| Crystal | Symmetry | Case | Theory | Remark | Result |
|---|---|---|---|---|---|
| tetragonal SrTiO3 | I4/mcm | Ir substituting for Ti, 1 in 8 | TM | doubtful: it includes the strain energy of another functional's geometry | energy of substitution 7.9 eV |
| LiSr2RuO6 (1 0 0) surface | I4/m | slab thickness = 5.4 Å | SevenNet-l3i5 (machine-learned potential) | - | surface energy σ 0.7 J/m^2 |
| Li4SSe | P4/mmm | (101) surface, 6.7 Å film | HSE06 | - | electron affinity 1.1 eV |
| PbS2 (lead disulfide) | Pa-3 | (0 0 1)-oriented surface, slab thickness = 10.3 Å | HSE12 | - | calculated minimum vertical band gap 1.983 eV |